Crystal & Symmetry & Case & Method & Remark & Result \\
\hline
Pb2CdTe3 & Immm & (001) surface, 6.6 Å film & HSE06 & doubtful: it includes the strain energy of another functional's geometry & surface energy 0.46 J/m² \\
nickel zirconium germanide Ni$_{2}$Zr$_{2}$Ge$_{3}$ & P2$_{1}$/m & - & HSE06 & - & density of states within about 0.4 eV of the Fermi level 0.311 states/eV per atom \\
Ti-Au-Zn compound TiAu$_{3}$Zn$_{2}$ & P4/mmm & (110)-oriented surface, 6.5 Å thick & r²SCAN & - & surface energy 1.16 J/m² \\
Zr-Pb compound Zr$_{5}$Pb$_{3}$ & P6$_{3}$/mcm & Mg on the Pb site, substitution level 1/12 & LDA & doubtful: it includes the strain energy of another functional's geometry & substitution energy 1.46 eV \\
InGa$_{3}$BP$_{5}$ & Cm & - & PBE0 & - & computed band gap 1.56 eV \\
HfZrSn2Se8 & P-1 & - & HSE06+D3(BJ) & - & formation energy -0.92 eV per atom \\
Ta-Sn compound Ta$_{2}$Sn & I4/mmm & Pb on the Ta site, substitution level 1/18 & r2SCAN+SOC & doubtful: it includes the strain energy of another functional's geometry & substitution energy 2.73 eV \\
Zr8Ge2C3N3 & P-3m1 & neutral Ge-on-N antisite (site 2 of 2), 48-atom cell, from the pure elements & PET-OMAD-S (machine-learned potential) & - & formation energy 4.72 eV \\
ZrS2 & - & N substituting for S in a sheet, 1 in 24 & HSE06 & doubtful & work function 7.03 eV \\
tantalum silicide Ta$_{2}$Si & Pnma & (100)-oriented surface, 10.1 Å thick & LDA & - & work function 4.03 eV \\
Hf3Zr2CN4 & R3m & - & r2SCAN+SOC & - & density of states within about 0.4 eV of the Fermi level 0.276 states/eV per atom \\
tetragonal SrMoO$_{4}$ & - & Ca on the Sr site, substitution level 1/8 & r²SCAN & - & computed widest gap near the Fermi level 4.105 eV; computed gap between filled and empty levels 4.105 eV \\
ordered TaMoS$_{3.5}$Te$_{0.5}$ & P3m1 & neutral Mo-site vacancy (site 2 of 2), 36-atom cell, μ$_{i}$ = μ$_{i}$(pure element) & LDA & doubtful: it includes the strain energy of another functional's geometry & formation energy 6.28 eV \\
barium nickel antimonide BaNiSb & P2$_{1}$3 & (001)-oriented surface, 3.4 Å thick & MACE-MPA-0 (machine-learned potential) & - & surface energy 0.60 J/m² \\
Ba-Sr-Ca compound Ba$_{2}$Sr$_{2}$Ca$_{3}$ & R$\bar{3}$m & La on the Ca site (next to 3 Ba, 1 Ca and 4 Sr), substitution level 1/12 & HSE06 & doubtful: it includes the strain energy of another functional's geometry & substitution energy 0.47 eV \\
Ba-Ir-In compound BaIrIn$_{2}$ & Cmcm & (110)-oriented surface, 4.1 Å thick & HSEsol+SOC & doubtful: it includes the strain energy of another functional's geometry & surface energy 0.86 J/m² \\